Simulation summary

a-SiO$_{2}$ (4.1 OH/nm²), band of the C-C stretch of CH bonded to two C and Hf (the higher in wavenumber of 2 such; 2 modes per cell) at the reacting site before the step O-H* + O-Hf(C5H5)(NMe2)2* → (O)2Hf(C5H5)(NMe2)* + HNMe2 (earlier: HfCp(NMe2)3 binds at O-H and loses NMe2 as HNMe2), supercell cross-section 1.5 nm²
functional: rev-vdW-DF2
remark: one small patch, and a learned potential made the glass
bond length averaged over the stretching bonds: 1.421 Å

rhodium metal in Fm$\bar{3}$m, substitutional cobalt (Co$_{\mathrm{Rh}}$)
functional: PBEsol
on-site magnetic moment of the Co point defect, component along the net moment of the supercell: 1.59 μB

cobalt in P6$_{3}$/mmc, decohesion at a (0001) layer of nickel atoms substituting for cobalt, Ni areal density 4.78 nm⁻², i.e. 1 per 4 in-plane primitive cells, uncharged cell, interlayer spacing 1.98 Å at the cut
functional: PBEsol
decohesion energy without relaxation at a separation of 0.25 Å beyond the equilibrium interplanar spacing: 0.432 J/m^2
decohesion energy without relaxation at a separation of 0.45 Å beyond the equilibrium interplanar spacing: 1.097 J/m^2
decohesion energy without relaxation at a separation of 0.53 Å beyond the equilibrium interplanar spacing: 1.386 J/m^2
decohesion energy without relaxation at a separation of 0.65 Å beyond the equilibrium interplanar spacing: 1.817 J/m^2
decohesion energy without relaxation at a separation of 0.9 Å beyond the equilibrium interplanar spacing: 2.642 J/m^2
decohesion energy without relaxation at a separation of 1.4 Å beyond the equilibrium interplanar spacing: 3.845 J/m^2

carbon in Fd$\bar{3}$m, decohesion at a (111) layer of interstitial hydrogen atoms, H areal density 18.24 nm⁻², i.e. 1 per 2D primitive cell, uncharged cell, interlayer spacing 1.54 Å at the cut
functional: r2SCAN
remark: the electronic state may change as the cut opens; the guests by themselves already part the crystal
decohesion energy without relaxation at a separation of 0.25 Å beyond the equilibrium interplanar spacing: 0.004 J/m^2
decohesion energy without relaxation at a separation of 0.45 Å beyond the equilibrium interplanar spacing: 0.016 J/m^2
decohesion energy without relaxation at a separation of 0.65 Å beyond the equilibrium interplanar spacing: 0.030 J/m^2
decohesion energy without relaxation at a separation of 0.9 Å beyond the equilibrium interplanar spacing: 0.047 J/m^2
decohesion energy without relaxation at a separation of 1.4 Å beyond the equilibrium interplanar spacing: 0.074 J/m^2
decohesion energy without relaxation at a separation of 2.2 Å beyond the equilibrium interplanar spacing: 0.099 J/m^2

ruthenium in P6$_{3}$/mmc, solute element Cu at the (0001)-oriented free surface, terrace adsorption of atomic Cu at the hcp hollow, line density 1/(8.1 Å) parallel to the close-packed B ledge (triangular riser), unreconstructed (01$\bar{1}$9) vicinal face, terraces of mean width 10.5 Å bounded alternately by A and B ledges
functional: PBEsol
remark: converged only to about 0.04 eV
work-function shift Δφ with respect to the clean surface: -0.15 eV

an S vacancy near the interface of amorphous HfO2 on monolayer MoS2, 1.5 Å into the monolayer MoS2 from interface 2, at a site bonded to 3 Mo
functional: TASK
remark: one site in one model; one charge is only metastable; a broken-symmetry spin state; the same calculation in HSE06 missed its lab check
E$_{t}$ − E$_{V}$ (-1/-2, ML MoS$_{2}$): 1.97 eV

gas-phase reaction Ru(tmm)(CO)2 + HOSiH2OSiH2OH → RuH(OSiH2OSiH2OH)(tmm)(CO)2, second reactant: a molecular model of a pair of neighbouring silanols; surface modeled: silica; tmm: trimethylenemethane
functional: r2SCAN-D4//ωB97X-D3(BJ)
remark: not checked against measurements; the pair has a much lower bound form, so the molecule may stay on the site instead; the new group bends back onto the metal, which a surface may not allow; a species has a lower, rearranged form; a species is a high-lying triplet, not what would really form
enthalpy of reaction at 298 K: 71.1 kJ mol⁻¹

bare copper(111), reaction HfCp(NMe2)3 → Hf(C5H5)(NMe2)2* + NMe2* (HfCp(NMe2)3 = (cyclopentadienyl)tris(dimethylamido)hafnium) at a full inhibitor layer of CF3COOH (bound by CF3COOH → C2O2F3* + ½ H2; 6.1 per nm²), 1.48 nm² supercell, gas pressure 10 Pa
functional: transition-state theory on rev-vdW-DF2//r2SCAN+rVV10
remark: not checked against measurements; a lower path may exist; from a constrained structure, not a true saddle; the adsorbed precursor is ionized, so this holds only at about one per cell; the inhibitors move aside, over an unknown barrier; with estimated vibrations
base-10 logarithm of the unimolecular rate constant from the adsorbed state in s⁻¹ at 250 °C: -51.4

a-InGaZnO$_{4}$ obtained at a quenching rate of 270 K ps⁻¹, O atom (bonded to 2 In and 2 Zn; 2.97 Å from the defect) at an O vacancy holding one H (charge +1; as H on metal; the missing O was bonded to 1 In and 2 Zn; nearest metals Zn at 1.8 Å, In at 2.2 Å, Zn at 2.3 Å, In at 2.8 Å and Ga at 3.1 Å)
functional: r2SCAN
remark: not checked against measurements; a learned potential made the glass; includes a lasting rearrangement of the glass; without the cell's charged background, about 0.2 eV higher per unit of positive charge; with the core hole its sign may differ
initial-state contribution to the O 1s binding energy shift from the average over O atoms in the defect-free film: -0.19 eV
ΔE$_{B}$(O 1s, initial state) with respect to the same site in the defect-free cell: 0.26 eV

tin-doped In$_{2}$O$_{3}$ (Ia-3) with [Sn_In] = 1.9×10²¹ cm⁻³ (6.25% of that sublattice), periodic array of neutral dopants, site beside 6 O, at the undoped r2SCAN lattice, site symmetry -3
functional: r2SCAN
remark: not checked against measurements; another form is close in energy, and other methods may prefer it
spin-orbit correction to the Fermi energy measured from the conduction band minimum of the undoped host with rigid bands at the same electron density: -0.002 eV

Si dangling bond (backed by three N) with added O near the interface of SiO2 on Si3N4, 2.0 Å deep in a-Si$_{3}$N$_{4}$, measured from interface 1
functional: TASK
remark: one site in one model; the glass itself may hold the carrier; a lower structure may be missing; the defect moves or rebonds away from this site; the same calculation in HSE06 missed its lab check
(0/-1) charge transition level above the a-Si$_{3}$N$_{4}$ VBM: 0.45 eV

gas-phase ion-pair formation e⁻ + SnCl4(NHMe2) → SnCl3(NHMe2)⁺ + Cl⁻ + e⁻
functional: PBE0-D3(BJ)//ωB97X-D3(BJ)
remark: not checked against measurements
thermochemical reaction threshold ΔE(0 K): 6.50 eV

Mo atom inserted into amorphous Si$_{2}$N$_{2}$O, q = +1 e, Fermi level in mid-gap, arithmetic mean over the global-minimum sites of the cells
functional: HSE06 on r2SCAN geometries
remark: not checked against measurements; a learned potential made the glass; the guest binds to a flaw of the glass in some cells; the glass settled further in some cells
solution energy relative to a free Mo atom: -2.39 eV

OH-terminated amorphous HfO$_{2}$ (6.7 OH nm⁻²), F atom (bonded to Xe, and to Hf of the surface) of intact adsorbed XeF2, 0.84 nm⁻² coverage
functional: r2SCAN on r2SCAN+rVV10 geometries
remark: one small patch, and a learned potential made the glass; at best metastable, as a reacted form is lower
Bader atomic charge q(F) in the electronic ground state: -0.64 e

Y$_{5}$Ge$_{3}$ in P6$_{3}$/mcm, r2SCAN lattice parameters and atomic positions
functional: r2SCAN
ρλ along the a axis at constant λ: 51.0 ×10⁻¹⁶ Ω m²
resistivity–mean free path product for transport along c, constant-λ approximation: 32.8 ×10⁻¹⁶ Ω m²
resistivity-mean free path product ρλ in the constant-λ approximation (from the orientationally averaged conductivity): 43.0 ×10⁻¹⁶ Ω m²

bilayer of GaSe-type In2SSe (S-In-In-Se from the bottom) on InSe in AbbA BccB stacking, stacking listed bottom to top, anions in uppercase, layers strained to a common in-plane lattice constant
functional: rev-vdW-DF2
remark: not checked against measurements
valence band maximum with respect to the top-surface vacuum level: -5.813 eV
E$_{CBM}$ − E$_{vac}$ (top side): -4.829 eV